First-principles data

We ran PBEsol on HSE06 geometries on the $\mathrm{C_{Si}}$–$\mathrm{V_{N}}$ complex in β-Si$_3$N$_4$ (P6$_3$/m, No. 176) (charge 0, spin 1/2, on the N site with 3 Si at a mean 1.73 Å, about Cs symmetry, nucleus: Si with 4 N at 1.72 to 1.76 Å, 2.83 Å from the atom with the most spin, mean of 2 alike) (remark: the isotropic part lacks core polarization) and found that its isotropic ²⁹Si hyperfine coupling a is -49.1 MHz and its axial ²⁹Si hyperfine coupling b (A∥ = a + 2b) is -2.34 MHz.
When the $\mathrm{Ge_{Si}}$–$\mathrm{C_{i}}$ complex in Si (charge -1, spin 1/2, about Cs symmetry, nucleus: Si with 1 C at 1.80 Å and 3 Si at 2.32 to 2.44 Å, 2.72 Å from the atom with the most spin) is calculated with PBEsol on HSE06 geometries (remark: the isotropic part lacks core polarization), the isotropic ²⁹Si hyperfine coupling a is -43.1 MHz and the axial ²⁹Si hyperfine coupling b (A∥ = a + 2b) is -0.41 MHz.
When a $\mathrm{B_{C}}$ center in 4H-SiC (4H polytype, charge +1, spin 1, on the quasi-cubic site of C, about Cs symmetry, nucleus: Si with 3 C at 1.86 to 1.89 Å and 1 B at 2.01 Å, 2.01 Å from the atom with the most spin, mean of 2 alike) is calculated with DFT-HSE06 (remark: the ground state is unsure; the isotropic part lacks core polarization), the isotropic ²⁹Si hyperfine coupling a is 6.63 MHz and the axial ²⁹Si hyperfine coupling b (A∥ = a + 2b) is -9.54 MHz.
When a $\mathrm{Fe_{Si}}$ center in low quartz (SiO$_2$) (charge -1, spin 5/2, about C2 symmetry, nucleus: Si with 4 O at 1.58 to 1.63 Å, 3.14 Å from the atom with the most spin, mean of 2 alike) is calculated with DD-PBE0 on HSE06 geometries (remark: the isotropic part lacks core polarization), the isotropic ²⁹Si hyperfine coupling a is -4.42 MHz and the axial ²⁹Si hyperfine coupling b (A∥ = a + 2b) is -0.69 MHz.
When the $\mathrm{Si_{Hf}}$–$\mathrm{N_{i}}$ complex in monoclinic HfO$_2$ (charge 0, spin 1/2, about C1 symmetry, nucleus: Si with 4 O at 1.68 to 1.85 Å and 1 N at 1.87 Å, part of the defect, 1.87 Å from the atom with the most spin) is calculated with DD-PBE0 on HSE06 geometries (remark: this charge is never the stable one; the isotropic part lacks core polarization), the isotropic ²⁹Si hyperfine coupling a is 32.0 MHz and the axial ²⁹Si hyperfine coupling b (A∥ = a + 2b) is 0.60 MHz.
We ran DFT-HSE06 on Al on Si's site next to interstitial H in Si2N2O (Cmc21) (charge +1, spin 1/2, about C1 symmetry, nucleus: Si with 1 O at 1.60 Å and 3 N at 1.70 to 1.77 Å, 1.77 Å from the atom with the most spin) (remark: the isotropic part lacks core polarization) and found that its isotropic ²⁹Si hyperfine coupling a is 24.2 MHz and its axial ²⁹Si hyperfine coupling b (A∥ = a + 2b) is -0.22 MHz.
When a $\mathrm{V_{Ge}}$ center in zinc-blende Si$_{0.5}$Ge$_{0.5}$ (F-43m, No. 216) (an ordered alloy, charge -3, spin 1/2, about C2v symmetry, nucleus: Si with 4 Ge at 2.40 to 2.43 Å, 4.32 Å from the atom with the most spin, mean of 4 alike) is calculated with PBEsol on HSE06 geometries (remark: a lower, rearranged state exists; the state is in doubt; the isotropic part lacks core polarization), the isotropic ²⁹Si hyperfine coupling a is -12.4 MHz and the axial ²⁹Si hyperfine coupling b (A∥ = a + 2b) is -2.16 MHz.